[HSE06] 4H-SiC (P63mc), Mo on Si's site, 4H polytype, charge 0, spin 1, on the quasi-cubic site of Si, about C3v symmetry, nucleus: Si with 4 C at 1.86 to 1.89 Å, 3.12 Å from the atom with the most spin, mean of 9 alike (remark: the isotropic part lacks core polarization): ²⁹Si A-tensor principal component of least magnitude = -22.0 MHz, ²⁹Si principal hyperfine coupling constant (intermediate in magnitude) = -22.1 MHz, largest-magnitude principal value of the ²⁹Si hyperfine tensor = -26.5 MHz
[r²SCAN] MgZnO2 (Pmc21) with Ga on 12.5% of the Mg sites (2.6×10²¹ cm⁻³), ordered alloy, periodic array of neutral dopants, at the undoped r2SCAN lattice, no spin-orbit coupling (remark: not checked against measurements): Fermi energy measured from the bottom of the conduction band in the dopant-free host with as many added electrons and a uniform neutralizing background = 1.576 eV
[LC-ωPBE-D3(BJ)/SMD//B3LYP-D4] OH⁻-mediated Si–Ge bond scission in the SiGe model cluster Si(SiH3)2(OH)-GeH3 in water, microsolvated by 3 extra waters, 1 mol/L etchant, associative route (remark: this method missed its lab check): free energy of the pre-reaction complex with respect to the isolated reactants at 25 °C = -12.9 kJ/mol, Gibbs free energy of the first transition state (Si-O bond formation and H transfer) relative to the separated reactants at 25 °C = 36.6 kJ/mol, relative Gibbs energy of intermediate 1 (adduct, 25 °C, separated reactants = 0) = 20.1 kJ/mol, Gibbs free energy of the second intermediate (bond cleaved, new group on the central atom) relative to the separated reactants at 25 °C = 3.1 kJ/mol, ΔG(separated reactants → H-transfer TS3) at 25 °C = 14.4 kJ/mol, relative Gibbs energy of the post-reaction complex (25 °C, separated reactants as zero) = -70.3 kJ/mol
[r²SCAN] m-O2Zr, pair made of a gallium-on-zirconium substitution and a germanium-on-zirconium substitution (Ga_Zr–Ge_Zr), lowest-energy structure taken separately for each charge (remark: not checked against measurements): ΔV_rel (q = -3, EF = EV) = 10.8 Å³, charge-state -3 relaxation volume, Fermi level pinned to the conduction band edge = 10.4 Å³, gradient of formation energy against tensile biaxial strain, (001) plane, charge -3, p-type limit (EF at VBM) = -83 meV/%, strain derivative of the defect formation energy under uniaxial tension along [100], charge state -3, Fermi level at the VBM = -149 meV/%
[r²SCAN] amorphous ternary oxide containing indium and zinc in a mole ratio of 2 to 1, O atom (bonded to 3 In; to 4 In without the defect; 2.29 Å from the defect) at an O vacancy holding two H (charge 0; as two H on metals; the missing O was bonded to 3 In and 1 Zn; nearest metals In at 2.0 Å, In at 2.1 Å, In at 2.4 Å, Zn at 2.7 Å and In at 3.3 Å) (remark: such values missed their lab check; a learned potential made the glass): oxygen-17 quadrupolar coupling C_Q = 3.22 MHz, EFG asymmetry parameter η = 0.24
[harmonic transition-state theory on rev-vdW-DF2] dissociation of adsorbed CuI into Cu and I on the Al-terminated (001) surface of θ-CuAl2 at a C2H5 precoverage of 6.2 nm⁻², surface cell area 1.46 nm² (remark: this method missed its lab check on clean surfaces' barriers; the layer has a lower arrangement that the search missed; the barrier may be too high, as the path starts above the reactants' lowest state; the saddle has no imaginary mode on a rigid slab; the surface itself rearranges): common logarithm of the reaction probability per surface collision from the gas phase at 300 °C, layer blocking not included = 0.0
[optB88-vdW//rev-vdW-DF2] AlCl3 adsorbed on (110)-oriented, Al/Ir-terminated IrAl after prior adsorption of 2.9 PF3 per nm², surface cell area 1.02 nm² (remark: the same calculation in rev-vdW-DF2 missed its lab check on clean surfaces): adsorption energy (negative values indicate binding) = -2.16 eV, ΔE_ads relative to the clean surface (positive = weaker adsorption) = -0.08 eV
[r²SCAN] titanium silicide TiSi2 (No. 70), Ar at a vacancy trap on the Ti sublattice, Ar with 4 Ti and 10 Si neighbors, one Si leaving its site to form the antisite Si_Ti (remark: not checked against measurements; the small cell strains the interstitial, raising its energy): binding energy of interstitial argon to the vacancy excluding ZPE (positive for attraction) = 2.97 eV, vacancy trapping energy of interstitial argon with zero-point correction (positive when trapping is favorable) = 2.97 eV